Calculations on RbK4CuBi2 [R-3m] with DFT-HSE06 yield a formation energy of -0.38 eV per atom.